crystal, case, functional, bond length between Cu and the ligand C atom [angstrom]
[Cu(CN)3]²⁻ in aqueous solution, "trigonal planar, singlet, ligand bound by 3 C; ligand, in any protonation state: cyanide", B3LYP-D4/C-PCM with no outer waters, 1.971